Relaxed structures from a DFT study of Mo on Si's site at the Frank partial of interstitial type in Si (Fd-3m)

They can include metastable forms and reference structures, such as a clean host or a free molecule. Learned potentials proposed many of the starting structures, and made any amorphous part.

The defect in the dipole's cell (MoSi623, charge -2), relaxed in r2SCAN:
624
Lattice="20.0514 -20.3168 -0.0005 20.2121 20.3168 -0.0013 0 0 15.3992" pbc="T T T"
Si 25.353 -12.395 0.015
Si 25.37 -10.052 0.048
Si 18.639 -9.76 0.017
Si 14.111 -9.147 0.006
Si 20.889 -9.016 0.033
Si 14.135 -6.757 0.041
Si 25.574 6.775 0.031
Si 18.805 9.019 0.032
Si 25.593 9.169 -0.002
Si 21.055 9.766 0.012
Si 14.334 12.403 0.018
Si 27.655 -9.523 0.088
Si 27.651 -7.141 0.098
Si 20.918 -6.666 0.067
Si 29.911 -6.554 0.104
Si 23.197 -5.984 0.082
Si 16.369 -5.89 0.062
Si 29.933 -4.157 0.143
Si 23.249 -3.614 0.112
Si 16.389 -3.511 0.109
Si 25.532 -2.918 0.129
Si 11.805 -2.806 0.117
Si 18.667 -2.736 0.114
Si 21.052 2.743 0.108
Si 28.006 2.867 0.056
Si 23.332 3.515 0.094
Si 16.458 3.605 0.127
Si 23.342 5.897 0.052
Si 16.501 5.98 0.089
Si 9.777 6.56 0.123
Si 18.781 6.667 0.067
Si 12.042 7.142 0.108
Si 12.039 9.524 0.09
Si 14.323 10.058 0.051
Si 25.667 -0.519 0.185
Si 18.723 -0.364 0.175
Si 21 0.371 0.167
Si 14.171 2.897 0.158
Si 9.757 4.164 0.171
Mo 28.054 0.342 0.345
Si 14.18 0.477 0.272
Si 11.92 -0.292 0.422
Si 8.298 -1.34 1.475
Si 6.01 -1.138 1.603
Si 31.444 1.403 1.613
Si 33.701 -1.109 1.681
Si 5.949 1.124 1.66
Si 33.714 1.156 1.676
Si 3.839 1.953 1.748
Si 22.079 18.348 1.74
Si 19.736 -19.147 1.765
Si 17.549 -15.993 1.849
Si 6.396 -4.771 1.841
Si 8.513 -3.635 1.841
Si 35.814 -1.94 1.755
Si 37.8 1.98 1.755
Si 22.134 16.005 1.838
Si 19.93 19.157 1.763
Si 24.113 -16.064 1.873
Si 19.745 -15.204 1.863
Si 26.439 -13.253 1.939
Si 13.074 -13.191 1.88
Si 19.745 -12.872 1.901
Si 15.256 -12.22 1.897
Si 21.982 -12.146 1.919
Si 15.265 -9.862 1.929
Si 10.804 -9.563 1.896
Si 17.495 -9.012 1.946
Si 10.864 -7.189 1.889
Si 33.325 -4.725 1.904
Si 35.621 -4.243 1.876
Si 31.181 3.695 1.861
Si 6.358 4.738 1.897
Si 33.302 4.8 1.858
Si 28.836 7.222 1.891
Si 22.206 9.024 1.938
Si 28.891 9.594 1.895
Si 24.435 9.881 1.919
Si 17.708 12.155 1.917
Si 24.443 12.24 1.885
Si 19.944 12.881 1.896
Si 26.627 13.219 1.866
Si 13.25 13.265 1.942
Si 19.938 15.214 1.858
Si 28.74 -10.441 2.017
Si 22.007 -9.81 1.955
Si 24.284 -9.183 1.976
Si 30.998 -7.489 2.019
Si 24.312 -6.82 2.005
Si 17.519 -6.65 1.982
Si 26.593 -6.199 2.028
Si 12.978 -6.018 1.97
Si 19.783 -5.879 1.996
Si 12.975 -3.586 2.031
Si 19.826 -3.514 2.032
Si 22.116 -2.787 2.038
Si 15.233 -2.729 2.041
Si 24.507 2.725 2.009
Si 19.896 3.525 2.029
Si 26.764 3.588 1.981
Si 19.926 5.889 1.993
Si 26.732 6.03 1.957
Si 13.11 6.207 2.036
Si 22.19 6.66 1.972
Si 15.391 6.827 2.011
Si 8.693 7.497 2.032
Si 15.413 9.191 1.977
Si 17.689 9.818 1.954
Si 10.954 10.447 2.016
Si 26.64 -3.794 2.05
Si 28.918 -3.149 2.111
Si 22.177 -0.409 2.08
Si 24.475 0.326 2.076
Si 17.581 0.423 2.107
Si 17.606 2.799 2.053
Si 10.792 3.156 2.13
Si 13.072 3.801 2.073
Si 15.314 -0.336 2.167
Si 28.935 -0.704 2.407
Si 10.875 0.719 2.423
Si 8.823 -0.069 3.337
Si 30.925 0.064 3.447
Si 5.031 -1.929 3.551
Si 7.147 1.594 3.581
Si 34.68 1.947 3.614
Si 20.75 -18.345 3.696
Si 32.596 -1.578 3.652
Si 2.875 -1.161 3.656
Si 36.826 -1.143 3.682
Si 2.837 1.152 3.673
Si 36.824 1.172 3.687
Si 18.915 18.355 3.692
Si 20.823 -16.002 3.783
Si 23.041 -15.265 3.801
Si 16.46 -15.222 3.783
Si 23.074 -12.951 3.841
Si 16.423 -12.899 3.818
Si 18.637 -12.095 3.831
Si 11.949 -10.223 3.823
Si 9.713 -6.537 3.804
Si 5.19 -4.219 3.757
Si 9.737 -4.149 3.79
Si 32.256 -3.863 3.83
Si 7.442 3.879 3.818
Si 29.955 4.184 3.803
Si 34.505 4.239 3.774
Si 29.978 6.568 3.813
Si 32.11 7.731 3.806
Si 25.59 9.17 3.847
Si 27.744 10.249 3.819
Si 21.059 12.108 3.824
Si 27.796 12.612 3.798
Si 23.273 12.916 3.806
Si 16.617 12.959 3.84
Si 23.232 15.239 3.768
Si 16.645 15.274 3.802
Si 18.862 16.011 3.78
Si 25.354 -12.394 3.865
Si 25.372 -10.051 3.898
Si 18.645 -9.754 3.867
Si 27.658 -9.52 3.939
Si 14.107 -9.153 3.856
Si 20.895 -9.007 3.883
Si 27.659 -7.138 3.949
Si 14.133 -6.761 3.892
Si 20.925 -6.656 3.917
Si 23.205 -5.967 3.932
Si 16.368 -5.891 3.911
Si 27.899 2.826 3.944
Si 23.34 3.512 3.928
Si 23.342 5.896 3.898
Si 16.501 5.98 3.937
Si 18.781 6.667 3.914
Si 25.572 6.776 3.876
Si 18.805 9.019 3.88
Si 12.039 9.525 3.938
Si 21.055 9.766 3.859
Si 14.324 10.057 3.901
Si 14.336 12.401 3.866
Si 29.925 -6.559 3.964
Si 29.943 -4.165 4
Si 23.259 -3.59 3.962
Si 16.389 -3.512 3.958
Si 25.546 -2.878 3.98
Si 11.804 -2.806 3.966
Si 18.668 -2.735 3.96
Si 18.731 -0.363 4.018
Si 21.014 0.371 3.999
Si 21.056 2.744 3.953
Si 14.17 2.896 4.006
Si 16.457 3.605 3.974
Si 9.756 4.164 4.02
Si 9.777 6.56 3.972
Si 12.041 7.143 3.957
Si 25.557 -0.454 4.067
Si 14.178 0.476 4.118
Si 27.824 0.313 4.225
Si 11.918 -0.293 4.269
Si 8.293 -1.34 5.326
Si 31.419 1.353 5.396
Si 6.005 -1.138 5.455
Si 5.945 1.124 5.512
Si 33.701 1.154 5.516
Si 19.747 -19.148 5.626
Si 35.868 -1.946 5.63
Si 33.77 -1.107 5.582
Si 3.833 1.951 5.602
Si 37.816 1.981 5.623
Si 22.079 18.348 5.592
Si 19.93 19.157 5.617
Si 24.112 -16.065 5.723
Si 17.554 -15.993 5.703
Si 19.749 -15.203 5.715
Si 13.068 -13.201 5.728
Si 15.252 -12.225 5.746
Si 10.801 -9.565 5.746
Si 10.864 -7.191 5.739
Si 6.394 -4.769 5.693
Si 35.63 -4.246 5.728
Si 8.512 -3.634 5.692
Si 31.184 3.654 5.7
Si 6.358 4.737 5.747
Si 33.299 4.789 5.706
Si 28.828 7.217 5.744
Si 28.889 9.59 5.744
Si 24.441 12.242 5.735
Si 19.945 12.881 5.746
Si 26.625 13.221 5.718
Si 19.94 15.213 5.708
Si 22.135 16.005 5.688
Si 26.439 -13.254 5.789
Si 19.748 -12.871 5.752
Si 21.984 -12.145 5.769
Si 15.263 -9.866 5.778
Si 22.008 -9.809 5.805
Si 24.284 -9.182 5.825
Si 17.494 -9.014 5.795
Si 17.517 -6.652 5.832
Si 12.977 -6.019 5.819
Si 19.78 -5.88 5.845
Si 33.334 -4.732 5.751
Si 19.924 5.89 5.841
Si 26.719 6.036 5.81
Si 22.188 6.66 5.818
Si 22.204 9.025 5.787
Si 15.414 9.189 5.827
Si 17.69 9.817 5.804
Si 24.432 9.883 5.768
Si 17.709 12.153 5.767
Si 13.256 13.258 5.794
Si 28.741 -10.443 5.867
Si 31.004 -7.498 5.873
Si 24.31 -6.818 5.854
Si 26.591 -6.198 5.874
Si 26.632 -3.789 5.9
Si 12.975 -3.587 5.88
Si 19.818 -3.516 5.881
Si 22.107 -2.789 5.889
Si 15.232 -2.729 5.889
Si 22.14 -0.412 5.939
Si 17.576 0.423 5.948
Si 24.475 2.738 5.873
Si 17.604 2.799 5.9
Si 19.893 3.526 5.873
Si 26.73 3.601 5.859
Si 13.073 3.8 5.922
Si 13.111 6.206 5.884
Si 15.392 6.826 5.86
Si 8.693 7.495 5.882
Si 10.957 10.44 5.868
Si 28.91 -3.141 5.953
Si 15.311 -0.336 6.012
Si 24.411 0.342 5.969
Si 10.793 3.155 5.979
Si 28.834 -0.698 6.239
Si 10.878 0.718 6.271
Si 8.827 -0.068 7.185
Si 30.856 0.077 7.244
Si 5.025 -1.928 7.404
Si 7.151 1.594 7.428
Si 32.535 -1.582 7.479
Si 2.866 -1.162 7.513
Si 2.834 1.151 7.532
Si 36.804 1.173 7.538
Si 34.65 1.944 7.466
Si 20.747 -18.347 7.561
Si 20.824 -16.003 7.636
Si 16.457 -15.225 7.633
Si 5.188 -4.217 7.608
Si 9.739 -4.15 7.638
Si 36.849 -1.141 7.558
Si 29.958 4.166 7.644
Si 34.5 4.237 7.626
Si 27.797 12.61 7.647
Si 23.231 15.24 7.619
Si 18.864 16.01 7.632
Si 18.932 18.354 7.558
Si 23.041 -15.266 7.651
Si 23.073 -12.952 7.691
Si 16.419 -12.902 7.667
Si 25.354 -12.395 7.715
Si 18.634 -12.098 7.68
Si 11.948 -10.227 7.671
Si 25.371 -10.052 7.747
Si 18.642 -9.757 7.716
Si 14.105 -9.155 7.705
Si 20.892 -9.011 7.732
Si 14.132 -6.763 7.741
Si 9.713 -6.537 7.653
Si 32.252 -3.873 7.672
Si 7.443 3.879 7.668
Si 23.331 5.904 7.75
Si 29.98 6.555 7.657
Si 25.562 6.783 7.727
Si 32.107 7.726 7.654
Si 18.804 9.019 7.731
Si 25.587 9.174 7.696
Si 21.055 9.765 7.71
Si 27.743 10.247 7.668
Si 21.057 12.108 7.675
Si 14.341 12.397 7.718
Si 23.271 12.918 7.656
Si 16.62 12.957 7.692
Si 16.648 15.271 7.655
Si 27.656 -9.523 7.787
Si 27.654 -7.141 7.796
Si 20.92 -6.659 7.767
Si 29.919 -6.56 7.807
Si 23.2 -5.973 7.781
Si 16.365 -5.894 7.76
Si 29.937 -4.162 7.842
Si 23.244 -3.597 7.814
Si 16.384 -3.514 7.807
Si 25.53 -2.889 7.833
Si 11.805 -2.805 7.816
Si 18.661 -2.737 7.81
Si 20.976 0.374 7.849
Si 21.037 2.746 7.805
Si 27.89 2.822 7.799
Si 23.313 3.524 7.788
Si 16.459 3.605 7.825
Si 16.501 5.98 7.788
Si 9.777 6.558 7.821
Si 18.781 6.667 7.765
Si 12.043 7.137 7.806
Si 12.042 9.516 7.786
Si 14.326 10.054 7.751
Si 25.518 -0.467 7.934
Si 18.707 -0.365 7.865
Si 14.171 2.897 7.856
Si 9.757 4.162 7.87
Si 14.181 0.477 7.968
Si 11.921 -0.292 8.119
Si 27.78 0.302 8.08
Si 8.299 -1.339 9.173
Si 31.359 1.34 9.25
Si 6.011 -1.138 9.303
Si 33.713 -1.114 9.422
Si 5.953 1.124 9.361
Si 33.649 1.148 9.36
Si 19.723 -19.148 9.483
Si 6.395 -4.769 9.541
Si 8.514 -3.634 9.54
Si 35.826 -1.942 9.474
Si 3.843 1.952 9.45
Si 37.783 1.976 9.484
Si 22.133 16.005 9.541
Si 22.073 18.348 9.454
Si 19.922 19.156 9.488
Si 24.113 -16.064 9.573
Si 17.549 -15.996 9.554
Si 19.745 -15.206 9.564
Si 26.439 -13.255 9.638
Si 13.064 -13.204 9.577
Si 19.744 -12.874 9.602
Si 15.248 -12.227 9.595
Si 21.98 -12.148 9.618
Si 15.261 -9.869 9.627
Si 10.8 -9.567 9.593
Si 17.491 -9.017 9.644
Si 10.864 -7.192 9.586
Si 33.333 -4.734 9.599
Si 35.627 -4.246 9.576
Si 31.175 3.648 9.551
Si 6.359 4.737 9.596
Si 33.292 4.785 9.557
Si 28.831 7.208 9.59
Si 22.203 9.025 9.639
Si 28.891 9.584 9.59
Si 24.43 9.887 9.616
Si 17.709 12.154 9.621
Si 24.441 12.244 9.584
Si 19.945 12.881 9.599
Si 26.625 13.222 9.565
Si 13.254 13.256 9.641
Si 19.938 15.214 9.562
Si 28.74 -10.446 9.715
Si 22.004 -9.813 9.654
Si 24.28 -9.188 9.674
Si 31.005 -7.51 9.711
Si 24.304 -6.825 9.703
Si 17.513 -6.655 9.681
Si 26.585 -6.21 9.723
Si 12.976 -6.019 9.668
Si 19.776 -5.884 9.695
Si 26.618 -3.804 9.748
Si 12.975 -3.586 9.73
Si 19.81 -3.521 9.731
Si 22.095 -2.793 9.741
Si 15.232 -2.729 9.74
Si 24.458 2.742 9.722
Si 19.891 3.526 9.732
Si 26.712 3.61 9.705
Si 19.922 5.89 9.694
Si 26.713 6.042 9.655
Si 13.111 6.206 9.736
Si 22.185 6.661 9.676
Si 15.392 6.826 9.711
Si 8.693 7.493 9.731
Si 15.414 9.19 9.679
Si 17.69 9.817 9.656
Si 10.958 10.432 9.711
Si 28.896 -3.162 9.794
Si 22.096 -0.416 9.78
Si 24.346 0.346 9.808
Si 17.575 0.423 9.805
Si 17.602 2.799 9.753
Si 10.794 3.155 9.829
Si 13.074 3.8 9.773
Si 15.31 -0.335 9.866
Si 28.808 -0.719 10.069
Si 10.88 0.718 10.121
Si 8.829 -0.07 11.035
Si 30.801 0.073 11.126
Si 5.037 -1.93 11.252
Si 32.496 -1.579 11.338
Si 7.155 1.594 11.28
Si 34.576 1.926 11.334
Si 20.755 -18.345 11.4
Si 2.882 -1.162 11.36
Si 36.787 -1.145 11.42
Si 2.841 1.152 11.375
Si 36.747 1.17 11.395
Si 18.886 18.358 11.414
Si 20.824 -16.003 11.485
Si 23.041 -15.266 11.501
Si 16.45 -15.231 11.481
Si 23.072 -12.953 11.54
Si 16.414 -12.907 11.516
Si 18.63 -12.102 11.53
Si 11.948 -10.226 11.519
Si 9.714 -6.536 11.5
Si 5.191 -4.22 11.458
Si 9.739 -4.149 11.487
Si 32.249 -3.878 11.518
Si 7.444 3.88 11.518
Si 29.955 4.158 11.497
Si 34.491 4.227 11.476
Si 29.982 6.551 11.506
Si 32.106 7.728 11.502
Si 25.586 9.178 11.543
Si 27.743 10.25 11.512
Si 21.059 12.108 11.525
Si 27.797 12.612 11.493
Si 23.273 12.915 11.507
Si 16.614 12.961 11.544
Si 23.233 15.238 11.47
Si 16.64 15.276 11.508
Si 18.856 16.012 11.483
Si 25.352 -12.398 11.564
Si 25.368 -10.056 11.596
Si 18.638 -9.761 11.566
Si 27.654 -9.531 11.636
Si 14.105 -9.155 11.554
Si 20.888 -9.015 11.582
Si 27.652 -7.153 11.643
Si 14.132 -6.763 11.59
Si 20.915 -6.665 11.616
Si 29.919 -6.59 11.643
Si 23.194 -5.98 11.631
Si 16.365 -5.894 11.61
Si 27.866 2.834 11.638
Si 23.336 5.901 11.604
Si 16.501 5.98 11.639
Si 18.781 6.667 11.618
Si 25.563 6.789 11.577
Si 18.805 9.018 11.583
Si 12.04 9.522 11.639
Si 21.055 9.766 11.562
Si 14.324 10.058 11.602
Si 14.335 12.403 11.572
Si 29.941 -4.208 11.659
Si 23.235 -3.606 11.664
Si 16.385 -3.514 11.658
Si 25.519 -2.901 11.677
Si 11.805 -2.805 11.665
Si 18.662 -2.738 11.663
Si 25.433 -0.482 11.749
Si 18.713 -0.365 11.723
Si 20.986 0.372 11.716
Si 21.045 2.745 11.661
Si 14.171 2.896 11.707
Si 23.327 3.517 11.657
Si 16.458 3.605 11.677
Si 9.758 4.164 11.72
Si 9.777 6.56 11.672
Si 12.043 7.141 11.658
Si 27.651 0.315 11.816
Si 14.181 0.477 11.82
Si 11.921 -0.292 11.97
Si 8.302 -1.34 13.024
Si 6.014 -1.138 13.154
Si 5.953 1.123 13.21
Si 33.559 1.145 13.24
Si 31.247 1.284 13.208
Si 19.733 -19.148 13.316
Si 35.751 -1.929 13.346
Si 33.614 -1.113 13.323
Si 3.843 1.953 13.298
Si 37.797 1.978 13.307
Si 22.081 18.346 13.291
Si 19.932 19.157 13.317
Si 24.114 -16.064 13.422
Si 17.548 -15.995 13.401
Si 19.745 -15.205 13.413
Si 13.061 -13.208 13.424
Si 15.246 -12.23 13.443
Si 10.803 -9.562 13.442
Si 10.864 -7.188 13.435
Si 6.397 -4.771 13.391
Si 35.614 -4.239 13.429
Si 8.514 -3.636 13.39
Si 31.161 3.629 13.41
Si 6.359 4.737 13.446
Si 33.281 4.777 13.399
Si 28.836 7.222 13.436
Si 28.891 9.594 13.435
Si 24.443 12.24 13.435
Si 19.944 12.881 13.447
Si 26.628 13.219 13.415
Si 19.937 15.213 13.409
Si 22.134 16.004 13.389
Si 26.439 -13.254 13.489
Si 19.744 -12.873 13.451
Si 21.981 -12.147 13.468
Si 15.26 -9.87 13.476
Si 22.005 -9.812 13.504
Si 24.282 -9.187 13.523
Si 17.491 -9.018 13.494
Si 17.514 -6.655 13.531
Si 12.977 -6.018 13.518
Si 19.777 -5.884 13.546
Si 33.32 -4.723 13.459
Si 19.925 5.889 13.545
Si 26.722 6.049 13.498
Si 22.188 6.662 13.526
Si 22.205 9.025 13.489
Si 15.413 9.191 13.528
Si 17.689 9.818 13.505
Si 24.434 9.882 13.47
Si 17.708 12.154 13.469
Si 13.246 13.266 13.495
Si 28.739 -10.444 13.567
Si 30.997 -7.499 13.571
Si 24.306 -6.823 13.552
Si 26.591 -6.212 13.567
Si 26.627 -3.805 13.593
Si 12.975 -3.586 13.58
Si 19.815 -3.52 13.582
Si 28.935 -3.191 13.59
Si 22.102 -2.794 13.596
Si 15.233 -2.729 13.591
Si 22.134 -0.416 13.644
Si 24.492 2.722 13.583
Si 17.604 2.799 13.604
Si 19.893 3.525 13.583
Si 26.741 3.621 13.573
Si 13.073 3.801 13.623
Si 13.111 6.207 13.586
Si 15.392 6.827 13.561
Si 8.693 7.494 13.582
Si 10.955 10.441 13.566
Si 15.312 -0.335 13.717
Si 24.404 0.317 13.706
Si 17.578 0.423 13.659
Si 10.793 3.156 13.68
Si 28.534 -0.791 13.763
Si 10.88 0.719 13.972
Si 8.829 -0.069 14.886
Si 5.033 -1.93 15.1
Si 7.153 1.594 15.13
Si 34.628 1.941 15.141
Si 20.751 -18.345 15.243
Si 32.343 -1.528 15.233
Si 2.877 -1.162 15.205
Si 36.825 -1.141 15.236
Si 30.559 0.15 15.171
Si 2.838 1.152 15.221
Si 36.786 1.174 15.219
Si 18.913 18.355 15.242
Si 20.823 -16.002 15.333
Si 23.041 -15.265 15.35
Si 16.449 -15.227 15.329
Si 5.19 -4.22 15.306
Si 9.739 -4.15 15.338
Si 34.49 4.234 15.318
Si 29.982 4.26 15.345
Si 27.799 12.609 15.345
Si 23.233 15.238 15.318
Si 18.857 16.011 15.329
Si 23.073 -12.951 15.39
Si 16.416 -12.904 15.365
Si 18.631 -12.1 15.379
Si 11.956 -10.208 15.37
Si 9.714 -6.538 15.352
Si 32.243 -3.847 15.383
Si 7.443 3.88 15.368
Si 30.007 6.612 15.356
Si 32.127 7.755 15.354
Si 27.747 10.245 15.365
Si 21.059 12.108 15.374
Si 23.273 12.915 15.356
Si 16.615 12.961 15.39
Si 16.639 15.275 15.353
